Calculated properties

| compound | case | functional | remark | result |
|---|---|---|---|---|
| Ge-I | fluorine interstitial defect adjacent to substitutional sulfur, most favourable atomic arrangement for each defect charge | HSE06 | - | formation enthalpy change ΔHf of the defect (q = +1, EF = E_VBM) at -1.5% hydrostatic volumetric strain 83 meV; formation enthalpy change ΔHf of the defect (q = +1, EF = E_VBM) at +1.5% hydrostatic volumetric strain -83 meV; change in defect formation energy at -2% biaxial strain in the (001) plane, most favorable orientation, charge state +1, Fermi level at the VBM 233 meV; change in defect formation energy at +2% biaxial strain in the (001) plane, most favorable orientation, charge state +1, Fermi level at the VBM 23 meV; strain-induced shift in formation energy for the lowest-energy defect orientation, uniaxial stress along [110], -1% strain, q = +1, EF = E_VBM 87 meV; strain-induced shift in formation energy for the lowest-energy defect orientation, uniaxial stress along [110], +1% strain, q = +1, EF = E_VBM -9 meV |
| amorphous ternary oxide containing gallium and zinc in a mole ratio of 1 to 5 | Zn atom (bonded to 4 O; 3.17 Å from the defect) at an O vacancy (charge +2; the missing O was bonded to 1 Ga and 2 Zn; nearest metals Ga at 1.8 Å, Zn at 2.1 Å, Zn at 2.5 Å, Zn at 3.2 Å and Zn at 3.6 Å) | r²SCAN | not checked against measurements; a learned potential made the glass; without the cell's charged background, about 0.2 eV higher per unit of positive charge; with the core hole its sign may differ | Zn 1s BE shift (initial state only) vs. mean Zn BE of the defect-free film -0.39 eV; defect-induced initial-state shift in the Zn 1s binding energy of the same atom 0.17 eV |
| (OH + H)/Si(100)-(2×1) (one pair per dimer, all OH on one side of the row) | surface O atom (bonded to Si, and to Hf of the adsorbate; 0.2 Å above the adsorbate-free surface's top heavy atom) beside reacted Hf(NEt2)4 (turned into C16H41HfN4 (with H from the slab, on O)), areal coverage of 0.42 per square nanometer | r²SCAN on r²SCAN+rVV10 geometries | the surface is metastable, as it has a lower form; other products may be lower | atoms-in-molecules (AIM) charge on O in the ground state -1.52 e; net Bader charge of the core-ionized oxygen atom, core-hole charge included -0.90 e |
| the transition state of the gas-phase oxidative addition CoH(PF3)3 + Si2H6 → CoH(SiH3)2(PF3)3 | singlet path | ωB97X-D3(BJ) | - | imaginary-mode wavenumber (magnitude) 411 cm^-1; sum of Hirshfeld charges on the atoms of the first reactant -0.02 e |
| wurtzite AlN | germanium substitutional on aluminum adjacent to a beryllium substitutional on aluminum, charge -1, spin 1/2, about Cs symmetry, nucleus: N with 1 Be at 1.79 Å, 2 Al at 1.89 Å and 1 Ge at 1.95 Å, 1.95 Å from the atom with the most spin | PBEsol on HSE06 geometries | this charge is never the stable one | ¹⁴N isotropic hyperfine coupling constant 54.1 MHz; nitrogen-14 anisotropic hyperfine parameter (A∥ − a)/2 5.70 MHz; e²Qq/h (¹⁴N) 1.76 MHz; net unpaired spin inside the atomic Voronoi polyhedron 0.122 electrons |
| gas-phase dissociative electron attachment e⁻ + Co(CO)2(NO)(SMe2) → Co(CO)(NO)(SMe2)⁻ + CO | - | B2GP-PLYP-D3(BJ)//ωB97X-D3(BJ) | not checked against measurements | thermodynamic energy threshold E_thr at 0 K 0.98 eV |
| amorphous ternary oxide containing indium and zinc in a mole ratio of 1 to 1 | metal atom (of those within 4 Å) whose 1s level changes most at an O vacancy (charge +2) | r²SCAN ΔSCF | not checked against measurements; a learned potential made the glass; without the cell's charged background, about 0.2 eV higher per unit of positive charge; some sites include a lasting rearrangement of the glass | ΔEB(Zn 2p) relative to the Zn average in the defect-free film (mean of 17 sites where the atom is Zn) 0.58 eV; minimum Zn 2p core-level binding-energy shift over 17 Zn sites (relative to the Zn mean in the defect-free film) -0.04 eV; highest zinc 2p binding-energy shift among the 17 sites occupied by zinc, with that element's mean in the defect-free film taken as zero 1.08 eV; Zn 2p XPS binding-energy shift from the element's average in the defect-free film (mean over the 7 sites 3-fold coordinated by O) 0.81 eV; Zn 2p XPS binding-energy shift from the element's average in the defect-free film (mean over the 10 sites 4-fold coordinated by O) 0.42 eV |
| Al substituting for Si at the coincidence interface of tetragonal WSi2(110) with Ti-terminated TiN(111) | one solute atom per 0.71 nm², matched at 4:9 surface cells, rotated by 0.2°, TiN strained by 1.2% and 0.4% | r²SCAN | not checked against measurements; an idealized interface, with no sites tried inside the TiN | E_seg,min (from a substitutional site in bulk WSi₂, negative if bound) 0.12 eV |
| 4H-SiC | vanadium substitutional on silicon adjacent to an arsenic substitutional on silicon, 4H polytype, charge +1, spin 1/2, on the hexagonal site of Si and the quasi-cubic site of Si, about Cs symmetry, nucleus: V with 4 C at 1.94 to 2.02 Å, part of the defect and with the most spin | PBEsol on HSE06 geometries | - | net unpaired spin inside the atomic Voronoi polyhedron 0.892 electrons |
| H interstitial near the Al₂O₃/Al₀.₂₅Ga₀.₇₅N(0001) interface | 5.0 Å into the Al0.25Ga0.75N from interface 2, the N face, (000-1), of Al0.25Ga0.75N against Al2O3, bonded to 1 N at charge +1, bonded to 1 Al + 2 Ga at charge -1 | HSE06 | one site in one model | total spin magnetic moment (q = -1) 0.00 Bohr magnetons; nearest-neighbour distance of the H atom (H–Al), q = -1 1.753 angstrom; IAO charge on the hydrogen atom (q = -1) -0.27 e |
| free-standing Hf₀.₅Zr₀.₅O₂ slab (parent phase: polar orthorhombic Pca21, orientation: (101), cation layers: 8) | polar c axis, layer-by-layer Hf/Zr ordering, 3 adsorbed NH₃ per face per 37 Å² surface unit cell | one-shot HSE06 on r²SCAN+rVV10 orbitals and geometries | not checked against measurements; it may have no barrier to the lower form; some molecules are loosely bound and turn easily; sensitive to the arrangement of H; only metastable; the k-mesh can miss a band edge | χ (bulk CBM, P⁺ surface) -0.59 eV; χ (bulk CBM, P⁻ surface) 0.50 eV |
| amorphous In-Ga-Zn-O (In:Ga:Zn = 1:3:6) | O atom (bonded to 1 Ga and 3 Zn; 3.89 Å from the defect) at interstitial H (charge -1; as a hydroxyl; nearest metals Zn at 2.4 Å, In at 2.6 Å, Ga at 2.6 Å, Ga at 2.6 Å and Zn at 2.7 Å) | HSE06 on r²SCAN geometries | such values missed their lab check; a learned potential made the glass; metals trap two of the electrons, and in HSE06 such forms are almost never as stable as charge +1 | ¹⁷O quadrupole coupling constant (C_Q) -2.56 MHz |